C<sub>22</sub>H<sub>18</sub>CoN<sub>2</sub>O<sub>10</sub> [P-1, no. 2] was studied in r2SCAN+rVV10, where its shortest H–O distance equals 0.98 Å, its shortest H–C distance equals 1.08 Å, its shortest C–O distance equals 1.23 Å, its shortest C–C bond length equals 1.34 Å, its shortest N–C distance equals 1.34 Å and its shortest Co–O distance equals 2.07 Å. Within r2SCAN meta-GGA, Cu<sub>5</sub>Al [P-62m, no. 189] is found to have a shortest Cu–Cu bond length of 2.55 Å and a shortest Cu–Al distance of 2.56 Å. Within r2SCAN+U, RaCuFeF7 [C2] is found to have a shortest Cu–F distance of 1.84 Å, a shortest Fe–F distance of 1.88 Å and a shortest Ra–F distance of 2.74 Å. Within r2SCAN+U, Co<sub>3</sub>OF<sub>5</sub> [P2<sub>1</sub>, no. 4] is found to have a shortest Co–O distance of 1.73 Å and a shortest Co–F distance of 1.99 Å. Within r2SCAN meta-GGA, Ba<sub>3</sub>Ca<sub>2</sub>Mg<sub>3</sub> [Immm, no. 71] is found to have a shortest Ca–Mg distance of 3.46 Å and a shortest Ba–Mg distance of 3.75 Å. Ag2RuBr4F2 [C2/m] was studied in r2SCAN+rVV10, where its shortest Ru–F distance equals 1.88 Å, its shortest Ru–Br distance equals 2.49 Å and its shortest Ag–Br distance equals 2.81 Å. Within r2SCAN meta-GGA, ScPd15Cu4 [P4/mmm] is found to have a shortest Pd–Cu distance of 2.70 Å, a shortest Pd–Pd bond length of 2.70 Å and a shortest Sc–Pd distance of 2.74 Å. Within r2SCAN meta-GGA, Ba<sub>2</sub>AgIn [P4/mmm, no. 123] is found to have a shortest Ba–Ag distance of 3.62 Å and a shortest Ba–In distance of 3.62 Å.